Computed values

With r2SCAN meta-GGA, we obtain for OsAs2P2 (P21/c) (temperature: 300) a highest principal lattice thermal conductivity (LTC) at 300 K from an r2SCAN phonon BTE calculation of 27.44 W/(m·K), an isotope-pure κph at T = 300 K, averaged over directions (BTE, r2SCAN) of 26.07 W/(m·K), a proportion of heat-carrying phonon scattering due to four-phonon interactions in an r2SCAN BTE calculation at 300 K of 2.9 %, a Λ50 at 300 K (phonon BTE, r2SCAN) of 126.3 nm, a κL along a at 300 K (BTE, r2SCAN) of 25.23 W/(m·K) and a κph(300 K) parallel to b from the Peierls–Boltzmann equation at the r²SCAN level of 25.89 W/(m·K).
Calculations on Al2C3N6 (R-3c, no. 167) with r2SCAN meta-GGA yield a highest principal lattice thermal conductivity (LTC) at 300 K from an r2SCAN phonon BTE calculation of 18.84 W/(m·K).